Task: estimate the DFT (r2SCAN) result for a Zn atom (bonded to 4 O; 3.67 Å from the defect) at interstitial H (charge +1; as a hydroxyl; nearest metals In at 2.4 Å, In at 2.7 Å, Zn at 2.8 Å, Ga at 2.8 Å and In at 2.9 Å) in glassy InGaZnO4 (remark: not checked against measurements; a learned potential made the glass; without the cell's charged background, about 0.2 eV higher per unit of positive charge; with the core hole its sign may differ).
Answer: initial-state Zn 1s binding-energy shift (relative to its element's mean in the defect-free film) -0.37 eV and initial-state Zn 1s binding-energy shift (relative to the same atom without the defect) 0.14 eV